DFT results

Q: What does rev-vdW-DF2 give for the band of the rock of SH2 bonded to Zn (the lower in wavenumber of 2 such; 2 modes per cell) at the reacting site after the step S-H* + MoO2Cl2 → S-MoO2Cl* + HCl on zinc-blende ZnS(110) with 1 ML of H$_2$S (one per surface Zn), one-third dissociated into SH and H (1.2 nm² surface cell) (remark: the product may have lower forms)?
A: The intensity-weighted harmonic frequency ΣI_iω_i/ΣI_i is 582 cm⁻¹.

Task: estimate the PBEsol result for wurtzite-type AlN with calcium substituted on 16.7% and germanium on 16.7% of the cation sites (cell relaxed to zero stress, single Al$_{32}$Ca$_8$Ge$_8$N$_{48}$ SQS, lowest-energy polarization inversion path found with no imposed uniformity, 48 f.u.) (remark: not checked against measurements).
Answer: ΔE$_{sw}$ (switching barrier) 58.4 meV per formula unit

Task: estimate the PBEsol ΔSCF on r2SCAN+rVV10 geometries result for a C atom (bonded to 3 H and Hf) of intact adsorbed Hf(MeCp)2Me(OMe) on am-Al$_2$O$_3$ with a surface OH concentration of 7.2 per nm² (0.45 nm⁻² coverage) (remark: its lab check passed, but had no case like this; one small patch, and a learned potential made the glass; the surface is metastable, as it has a lower form; a bond of the surface opens).
Answer: E$_B$(C 1s) (adsorbate-free surface E$_{vac}$ = 0, calibrated to one experimental line) 287.81 eV

Q: What does RPBE//rev-vdW-DF2 give for atomic H on CsCl-type RuSi (110), Ru/Si termination, I precoverage 5.1 nm⁻² (supercell area of 0.97 nm²) (remark: the same calculation in rev-vdW-DF2 missed its lab check on clean surfaces; the layer rearranges into a higher form than its reference, and a lower one may exist)?
A: The formation energy E$_f$ with respect to gaseous H$_2$ is 0.23 eV and the adsorption energy penalty vs. the clean surface (positive = weaker binding) is 0.32 eV.

Q: What does HSE06-D3(BJ)//r2SCAN+rVV10 give for the etch step (*Ge)Ge(OH)3 + H2O(g) + NH3(g) → *GeH + Ge(OH)4(g) + NH3(g) (H2O breaking the last Ge-Ge back bond, with NH3 as the proton's relay; once the site has reacted with 2 H2O) on Ge(110) surface with each topmost Ge atom bonded to one H atom (cell area 1.36 nm²) (remark: its k-points omit Γ, so the gap may be too wide)?
A: The calculated band gap of the thin slab before the reaction step, including surface states is 2.11 eV, the E$_{HOMO}$ − E$_{vac}$ of the slab before reaction is -5.07 eV and the vacuum-referenced lowest unoccupied eigenvalue of the slab prior to the step is -2.96 eV.

Task: estimate the PBEsol at r2SCAN's lattice result for a Ga vacancy next to a Si atom occupying a Ga lattice site (V$_{Ga}$–Si$_{Ga}$) in zinc-blende gallium monophosphide in F$\bar{4}$3m, #216 (charge -2, Cs symmetry, local vibrational mode: the highest of 4, mainly a stretch of P-Si).
Answer: harmonic frequency calculated in the 64-atom host supercell with one k-point 469 cm⁻¹

Task: estimate the r2SCAN result for aluminium arsenide in F$\bar{4}$3m, #216 (relaxed (111)[11$\bar{2}$] shear, constant hydrostatic P = 4 GPa, stress and strain measured from the pressurized state).
Answer: ε$_⊥$ (normal to the slip plane) at shear strain γ = 42% -2.8 % and ε$_⊥$ (normal to the slip plane) at shear strain γ = 45.5% -3.3 %

Task: estimate the HSE06-D3(BJ)//r2SCAN+rVV10 result for the etch step (*O)SiF3 + Cl2(g) → *OCl + SiClF3(g) (Cl2 breaking the last Si-O back bond; once the site has reacted with 1 HF) on α-quartz SiO$_2$(0001) carrying 9.7 F per nm² (1.44 nm² supercell) (remark: not checked against measurements).
Answer: pre-reaction adsorption energy, negative for a bound state -0.22 eV, energy of reaction between the separated reactants and the separated products 1.50 eV, reaction energy with products still adsorbed, relative to the separated reactants 1.30 eV and product desorption energy 0.19 eV

Q: What does LDA give for a (111) superlattice of perovskite BaTiO3 and CaTiO3 (2 and 2 cation planes in turn, stress-free, space group R3, pseudocubic axes a ≤ b ≤ c) (remark: not checked against measurements)?
A: The unit cell parameter a is 3.871 Å, the b is 3.871 Å, the c-axis lattice constant is 3.871 Å, the V/Z is 57.99 Å3 and the average bond angle at anions shared by neighboring octahedra is 164.9 °.

Q: What does r2SCAN+rVV10 give for the Mo/o-Hf$_{0.5}$Zr$_{0.5}$O$_2$/Mo stack in short circuit ((001)-oriented Pca2_1 film, (110)-oriented metal) (8 cation planes thick, ordered alloy, bcc Mo strained to fit the film, abrupt single-domain model, polarization counted from cubic fluorite, with Hf in place of all the outermost cations at its top interface, polarized away from the top interface, at the interface that the polarization points away from) (remark: not checked against measurements)?
A: The areal density of O(film)–Mo(electrode) contacts is 18.9 per nm², the d$_{min}$(O_film–Mo_electrode) is 2.06 Å, the average O(film)–Mo(electrode) contact distance is 2.19 Å, the areal density of Hf(film)–Mo(electrode) contacts is 27.8 per nm², the d$_{min}$(Hf_film–Mo_electrode) is 2.93 Å and the average Hf(film)–Mo(electrode) contact distance is 3.43 Å.

Q: What does r2SCAN ΔSCF on r2SCAN+rVV10 geometries give for a C atom (bonded to 2 H, N and C; one of 4 alike) of intact adsorbed Hf(NEtMe)4 on am-InGaZnO$_4$ with a surface OH concentration of 6.9 per nm² (0.43 nm⁻² coverage) (remark: not checked against measurements; one small patch, and a learned potential made the glass; the surface is metastable, as it has a lower form; at best metastable, as a reacted form is lower)?
A: The C 1s BE shift from C with 2 H, N and C as bonded neighbors in TEMAH vapor is -0.58 eV, the initial-state contribution to the C 1s core-level shift relative to C bonded to 2 H, N and C in gaseous Hf(NEtMe)4 is 0.37 eV and the final-state (screening) contribution to the C 1s core-level shift relative to C bonded to 2 H, N and C in gaseous Hf(NEtMe)4 is -0.95 eV.

Q: What does PBEsol (partly with r2SCAN force constants) + T-matrix and Boltzmann transport give for interstitial Cr in zinc-blende GeSi in F-43m (ordered model, charge +1, 5 unpaired electrons, no free-carrier scattering, 1e20 defects/cm³) (remark: the same calculation in r2SCAN missed its lab check on dopants that give free carriers; leaves out scattering by the defect's spin or reorientation; the real, disordered material conducts heat much less well)?
A: The mean phonon scattering rate at 0.5 THz due solely to defect-induced IFC changes is 0.0055 ns⁻¹, the mean phonon scattering rate at 1 THz due solely to defect-induced IFC changes is 0.084 ns⁻¹, the mean phonon scattering rate at 1.5 THz due solely to defect-induced IFC changes is 0.46 ns⁻¹, the mean phonon scattering rate at 2 THz due solely to defect-induced IFC changes is 3.6 ns⁻¹, the mean phonon scattering rate at 3 THz due solely to defect-induced IFC changes is 26 ns⁻¹ and the mean phonon scattering rate at 4 THz due solely to defect-induced IFC changes is 37 ns⁻¹.